First-principles data

| Crystal | Case | Method | Remark | Result |
|---|---|---|---|---|
| W(110) with half a monolayer of O adsorbed at three-fold hollows in a (2×1) pattern | surface W atom (bonded to O and 10 W; 1.2 Å below the surface's top heavy atom; one of 8 alike) | r2SCAN+rVV10 | - | bond length W-O 2.04 Å; shortest bond length W-W 2.63 Å; longest bond length W-W 3.19 Å |
| bare NiSi (010) substrate (Pnma axes, b < a, c) | W atom (bonded to O and 4 Cl, and to Si and Ni of the surface) of intact adsorbed WOCl4, adsorbed at a surface density of 0.89 × 10¹⁴ per cm² | r2SCAN+rVV10 | the thin slab distorts; the surface is metastable, as it has a lower form; at best metastable, as a reacted form is lower | bond length W-O 1.82 Å; shortest bond length W-Cl 2.31 Å; longest bond length W-Cl 2.61 Å; bond length W-Si (to the surface) 2.52 Å; bond length W-Ni (to the surface) 2.71 Å; height above the adsorbate-free surface's top heavy atom 2.0 Å |